Calculated properties

Q: What does r2SCAN on HSE06 geometries give for a Be substitutional on In in cubic indium(III) oxide (charge 0, spin 1/2, on the In site with 6 O at a mean 2.19 Å, about C1 symmetry, nucleus: In with 6 O at 2.09 to 2.21 Å, 2.18 Å from the atom with the most spin) (remark: a lower, rearranged state exists)?
A: The quadrupole coupling eQVzz/h of ¹¹⁵In is -158 MHz and the net spin on the atom (in its Voronoi cell) is -0.009 electrons.